Within r²SCAN, LiMnO2 (lithium manganese(III) oxide) in P-1 (under biaxial strain of -4.5% in the (001) plane) is found to have a calculated E_gap of 1.83 eV. Within GGA-PBE, LaFe3Si2 in P6/mmm (under biaxial strain of -1.2% in the (0001) plane) is found to have an average DOS within approximately ±0.4 eV of the Fermi level of 0.888 states/eV per atom, a largest single-site spin moment (m_max) of 1.584 μ_B and an avg. in-plane stress (+ = tension) of -2.790 GPa. Sn3SiGe4 in Cm (-1% biaxial strain in the (001) plane) was studied in GGA-PBEsol, where its atomic volume equals 26.3 Å^3/atom. Sb in Pm-3m (at 0.5 GPa) was studied in GGA-PBE, where its bulk modulus B equals 59 GPa. Experimentally, Sb (trigonal, R-3m) at ambient pressure has a bulk modulus of 42 GPa.